First-principles data

When LaF3 (Fm-3m) is calculated with r²SCAN, the electronic dielectric permittivity ε_el (r2SCAN meta-GGA) is 3.09.

We ran r²SCAN on NaGaSe2 (I4/mcm) and found that its electronic dielectric permittivity ε_el (r2SCAN meta-GGA) is 5.94.

We ran r²SCAN on Sr2Sc2O5 (C2/m, no. 12) and found that its electronic dielectric permittivity ε_el (r2SCAN meta-GGA) is 3.73.

When AlGeSiTe (P-3m1) is calculated with r²SCAN, the electronic dielectric permittivity ε_el (r2SCAN meta-GGA) is 9.32.